Simulation summary

## tin(II) selenide (SnSe) in No. 92, (001) facet
r2SCAN+rVV10 results
surface energy γ: 0.25 J/m2

## Ge3As2Te6 in Cm
rev-vdW-DF2 results
computed min. direct gap: 0.43 eV

## ZnSi7As2 in I-4m2
DFT-r2SCAN results
computed Kane energy at the minimum direct band gap: 0.06 eV

## Sc(C2H3O3N2)(OH)F in No. 4
DFT-HSE06 results
V/N: 10.1 Å³ per atom

## Tb8P2S7 in No. 162
DFT-r2SCAN results
V/N: 22.9 Å³ per atom

## V6CoGa in No. 200
DFT-r2SCAN results
ρ: 7.03 g cm⁻³
energy relative to the most stable decomposition products: 37 meV per atom
cohesive energy (E_coh): 4.63 eV/atom

## rutile GeO2 in P42/mnm, (110) surface
DFT-r2SCAN results
surface energy γ: 1.20 J/m2

## Lu2ZnS4 in P3m1
DFT-HSE06 results
computed min. direct gap: 1.96 eV
computed band gap including spin-orbit coupling: 1.91 eV
lab value: Lu2ZnS4 (olivine type, Pnma): band gap 3.7 eV

## Mo3O7F2 in No. 38
DFT-PBEsol results
bulk modulus B0: 189 GPa

## LaCo4Sn3Sb9 in R3
r2SCAN's bands fitted to HSE06's (with spin-orbit coupling) results
band gap used in the calculation (HSE06 with spin-orbit coupling): 0.39 eV

## GaV4N3 in No. 187
DFT (LDA) results
bulk modulus B0: 289 GPa

## Mg11Zn(NO3)2(OH)14F8 in No. 1
DFT-HSE06 results
computed min. direct gap: 4.39 eV

## SrCaO2 in No. 166, temperature: 300, grain: 20, mass of: Sr, mass: 40.1
Boltzmann equation in r2SCAN, with Sr's mass set to 40.1 results
average lattice thermal conductivity at 300 K for a grain size of 20 nm (BTE, r2SCAN, atomic mass of one element modified): 6.55 W/m·K

## NdBiBr in No. 129
r2SCAN+rVV10 results
remark: 4f moments left out
magnetic moment: 0.00 μB per atom

## Na3Fe2RhAs3 in Pmmn, double counting: fixed, bands: r2scan, kelvin: 600, wavelength: 5000
r2SCAN+DMFT at 600 K with no U on the anions and a fixed double counting results
computed paramagnetic-state gap in the dynamical mean-field theory calculation of optical properties: 0.0 eV
5000 nm optical reflectivity within DMFT: 68 %
DMFT absorption coefficient at 5000 nm: 14.8 per μm
optical spectral weight ratio SW_DMFT/SW_band (0.5 eV cutoff): 97 %
solar absorptance αs of a planar surface (DMFT): 56 %
daylight transmittance of a 10 nm film of the metal from dynamical mean-field theory: 45 %

## Ba2ScGaO5 in No. 74
DFT-r2SCAN results
magnetic moment: 0.00 μB per atom